Simulation summary

lanthanum aluminum germanide (LaAlGe) (space group I41md) by r2SCAN (remark: doubtful: it includes the strain energy of another functional's geometry) → E_form -0.79 eV/atom